First-principles data

Compound & Space group & Case & Method & Result \\
\hline
B4 zinc(II) oxide & - & Ag-on-Zn substitution, S = 1/2 center, net charge 0, symmetry ~C3v & DD-PBE0 on HSE06 geometries & summed spin population Σρ(Ag) 0.45 electrons; summed spin population Σρ(O) 0.54 electrons; summed spin population Σρ(Zn) 0.01 electrons \\
InGaZnO4 & P2/m & Ag on Ga's site, Ga and Zn ordered in rows, charge +1, spin 1/2, about Cs symmetry & HSE & summed spin population Σρ(Ag) 0.13 electrons; summed spin population Σρ(Ga) -0.01 electrons; summed spin population Σρ(In) 0.00 electrons; summed spin population Σρ(O) 0.85 electrons; summed spin population Σρ(Zn) 0.03 electrons \\